I4/mmm WSi2(001) on Fm-3m Cs2PtCl6(100)
functional: r2SCAN+rVV10
remark: this method failed a lab check: work of separation
work of separation: 0.31 J m-2